Compound; Space group; Case; Theory; Result
Cu2CdSnSe2S2; Fmm2; -; GW (G₀W₀@HSE06); "calculated direct gap Eg^dir 1.12 eV; calculated electronic band gap Eg with SOC included 1.11 eV; calculated Eg^dir (with SOC) 1.11 eV"
Ir2Co; Immm, no. 71; 193Ir Mössbauer effect; r²SCAN; "QS(Ir) -0.69 mm/s; EFG Vzz (Ir) -4.07 ×10²¹ V/m²; asymmetry parameter η of the Ir EFG tensor 0.80"